First-principles data

## interface of β-AlGaO3 with β-AlxIn1−xGaO3 (x = 0.75) on β-AlGaO3(−201)
a dielectric-dependent hybrid + spin-orbit coupling results
electron barrier from β-AlGaO3 into β-Al0.75In0.25GaO3: -0.382 eV
computed bandgap of β-AlGaO3: 6.33 eV
computed bandgap of β-Al0.75In0.25GaO3: 5.64 eV

## BaF2 (111) with a Nb2B3 (111) overlayer, fit 2
r2SCAN+rVV10 results
remark: this method failed a lab check: work of separation
work of separation per unit area: 0.898 J m-2